Simulation summary

monoclinic ZrO2 (P21/c), Ga on Zr's site next to a vacancy of O, charge +2, spin 1/2, on the O site with 3 Zr at a mean 2.09 Å, about C1 symmetry, nucleus: Zr with 6 O at 2.02 to 2.20 Å, 2.18 Å from the atom with the most spin | r²SCAN on HSE06 geometries | ⁹¹Zr quadrupole coupling constant CQ: -76.0 MHz | Voronoi spin population of the atom: -0.017 electrons
ordered Hf0.5Zr0.5O2 (Pc), sulfur replacing oxygen, polar orthorhombic phase, Hf and Zr in alternate (001) planes, charge +3, spin 1/2, on the O site with 2 Hf and 1 Zr at a mean 2.11 Å, about C1 symmetry, nucleus: Zr with 7 O at 1.97 to 2.37 Å, 4.38 Å from the atom with the most spin | PBEsol on HSE06 geometries (remark: this charge is never the stable one) | ⁹¹Zr quadrupole coupling constant CQ: 20.5 MHz | Voronoi spin population of the atom: 0.012 electrons